{"formula": "triclinic SrMoF6", "sg": "P-1, #2", "xc": "r2SCAN+U", "conduction-band effective mass at 10° from [110] [mₑ]": 21, "conduction-band effective mass at 18° from [1−11] [mₑ]": 38}